Compound, Case, Method, Remark, Result
w-ZnS:Ca with Ca at 41.7% of cation sites, "zero pressure, one Zn28Ca20S48 SQS, single-domain state", GGA-PBEsol, "not checked against measurements; uncertain, as one strain is very soft", piezoelectric coefficient d33 45.4 pm/V; piezoelectric coefficient d31 -20.4 pm/V; piezoelectric coefficient d15 -5.6 pm/V
polar orthorhombic (Pca21) ZrO2 with Y on 6.25% of the cation sites and H on 3.12% of the anion sites, "unstressed, one Zr30Y2O62H2 special quasi-random structure, single-domain, long axis labelled 1, positive 3 along the polarization relative to the fluorite parent phase", DFT-LDA, not checked against measurements, "piezoelectric coefficient d33 -3.5 pm/V; piezoelectric coefficient d31 -0.1 pm/V; piezoelectric coefficient d32 -3.0 pm/V; piezoelectric coefficient d15 -1.4 pm/V; piezoelectric coefficient d24 8.8 pm/V; d33,f (clamped film, along c) -4.60 pm/V"
polar orthorhombic (Pca21) Hf0.5Zr0.5O2 with Ba on 6.25% of the cation sites and W on 6.25% of the cation sites, "unstressed, one Hf14Zr14Ba2W2O64 special quasi-random structure, single-domain, long axis labelled 1, positive 3 along the polarization relative to the fluorite parent phase", HSE06 hybrid DFT, "not checked against measurements; uncertain, as one strain is very soft", piezoelectric coefficient d33 -3.5 pm/V; piezoelectric coefficient d31 -20.6 pm/V; piezoelectric coefficient d32 -1.0 pm/V; piezoelectric coefficient d15 -13.6 pm/V; piezoelectric coefficient d24 7.1 pm/V
polar orthorhombic (Pca21) Hf0.5Zr0.5O2 with Sc on 9.38% of the cation sites and V on 9.38% of the cation sites, "unstressed, one Hf13Zr13Sc3V3O64 special quasi-random structure, single-domain, long axis labelled 1, positive 3 along the polarization relative to the fluorite parent phase", HSE06 hybrid DFT, "not checked against measurements; uncertain, as one strain is very soft; functionals disagree widely", piezoelectric coefficient d33 -0.9 pm/V
polar orthorhombic (Pca21) HfO2 with Sc on 12.5% of the cation sites and W on 6.25% of the cation sites, "unstressed, one Hf26Sc4W2O64 special quasi-random structure, single-domain, long axis labelled 1, positive 3 along the polarization relative to the fluorite parent phase", GGA-PBEsol, not checked against measurements, "piezoelectric coefficient d33 -2.1 pm/V; piezoelectric coefficient d31 -5.1 pm/V; piezoelectric coefficient d32 -2.1 pm/V; piezoelectric coefficient d15 -4.7 pm/V; piezoelectric coefficient d24 7.2 pm/V; d33,f (clamped film, along c) -4.13 pm/V"
"ZnO (wurtzite), Ce content 4.17% of cation sites, compensating cation vacancies 4.17% of cation sites", "zero pressure, one Zn44Ce2O48 SQS, single-domain state", GGA-PBEsol, the same calculation in r2SCAN+rVV10 missed its lab check, "piezoelectric coefficient d33 10.9 pm/V; piezoelectric coefficient d31 -5.9 pm/V; piezoelectric coefficient d15 -14.3 pm/V; d33,f (clamped film, along c) 5.22 pm/V"
polar orthorhombic (Pca21) HfO2 with Al on 3.12% of the cation sites and P on 3.12% of the cation sites, "unstressed, one Hf30AlPO64 special quasi-random structure, single-domain, long axis labelled 1, positive 3 along the polarization relative to the fluorite parent phase", GGA-PBEsol, not checked against measurements; a more distorted form of the stress-free polar phase is lower, "piezoelectric coefficient d33 -1.5 pm/V; piezoelectric coefficient d31 -5.2 pm/V; piezoelectric coefficient d32 -2.2 pm/V; piezoelectric coefficient d15 -4.1 pm/V; piezoelectric coefficient d24 9.9 pm/V; d33,f (clamped film, along c) -3.74 pm/V"
"polar orthorhombic (Pca21) ZrO2 with Sr on 3.12% of the cation sites, compensating vacancies on 1.56% of the O sites and uncompensated vacancies on 3.12% of the O sites", "stress-free, one quasi-random Zr31SrO61 cell, single domain, axis 1 the long one and 3 along the polarization as counted from fluorite", r2SCAN+rVV10, not checked against measurements, "piezoelectric coefficient d33 -4.1 pm/V; piezoelectric coefficient d31 -0.7 pm/V; piezoelectric coefficient d32 -3.4 pm/V; piezoelectric coefficient d15 -2.0 pm/V; piezoelectric coefficient d24 8.2 pm/V; d33,f (clamped film, along c) -5.48 pm/V"
"vacancy-compensated Al-doped Pca2₁ Hf0.75Zr0.25O2, Al on 6.25% of cation sites and vacancies on 1.56% of O sites", "unstressed, one Hf23Zr7Al2O63 special quasi-random structure, single-domain, long axis labelled 1, positive 3 along the polarization relative to the fluorite parent phase", r2SCAN+rVV10, not checked against measurements, "piezoelectric coefficient d33 -2.1 pm/V; piezoelectric coefficient d31 -4.8 pm/V; piezoelectric coefficient d32 -2.1 pm/V; piezoelectric coefficient d15 -6.3 pm/V; piezoelectric coefficient d24 12.2 pm/V; d33,f (clamped film, along c) -3.88 pm/V"
polar orthorhombic (space group No. 29) HfO2 co-substituted with Y (6.25% of cation sites) and Ce (3.12% of cation sites) plus compensating O-site vacancies (1.56% of O sites), "unstressed, one Hf29Y2CeO63 special quasi-random structure, single-domain, long axis labelled 1, positive 3 along the polarization relative to the fluorite parent phase", r2SCAN meta-GGA, not checked against measurements, "piezoelectric coefficient d33 -1.6 pm/V; piezoelectric coefficient d31 -3.0 pm/V; piezoelectric coefficient d32 -2.0 pm/V; piezoelectric coefficient d15 -2.8 pm/V; piezoelectric coefficient d24 6.8 pm/V; d33,f (clamped film, along c) -3.13 pm/V"
polar orthorhombic (Pca21) HfO2 with V on 12.5% of the cation sites and N on 6.25% of the anion sites, "unstressed, one Hf28V4O60N4 special quasi-random structure, single-domain, long axis labelled 1, positive 3 along the polarization relative to the fluorite parent phase", r2SCAN meta-GGA, not checked against measurements, "piezoelectric coefficient d33 -4.4 pm/V; piezoelectric coefficient d31 -13.1 pm/V; piezoelectric coefficient d32 2.1 pm/V; piezoelectric coefficient d15 -13.6 pm/V; piezoelectric coefficient d24 5.9 pm/V; d33,f (clamped film, along c) -5.64 pm/V"
wurtzite AlN with Sr on 12.5% of the cation sites and Hf on 12.5% of the cation sites, "stress-free, one quasi-random Al36Sr6Hf6N48 cell, single domain", GGA-PBEsol, the same calculation in r2SCAN+rVV10 missed its lab check, "piezoelectric coefficient d33 9.7 pm/V; piezoelectric coefficient d31 -4.2 pm/V; piezoelectric coefficient d15 -4.7 pm/V; d33,f (clamped film, along c) 5.98 pm/V"
polar orthorhombic (Pca21) Hf0.5Zr0.5O2 with Y on 6.25% of the cation sites and H on 3.12% of the anion sites, "stress-free, one quasi-random Hf15Zr15Y2O62H2 cell, single domain, axis 1 the long one and 3 along the polarization as counted from fluorite", r2SCAN meta-GGA, not checked against measurements, "piezoelectric coefficient d33 -1.7 pm/V; piezoelectric coefficient d31 -3.2 pm/V; piezoelectric coefficient d32 -2.4 pm/V; piezoelectric coefficient d15 -2.9 pm/V; piezoelectric coefficient d24 7.2 pm/V; d33,f (clamped film, along c) -3.36 pm/V"
"Zn0.67Mg0.33O (wurtzite), Sc content 12.5% of cation sites, compensating cation vacancies 6.25% of cation sites", "zero pressure, one Zn23Mg16Sc6O48 SQS, single-domain state", r2SCAN+rVV10, "this method missed its lab check; uncertain, as one strain is very soft; functionals disagree widely", piezoelectric coefficient d33 410.8 pm/V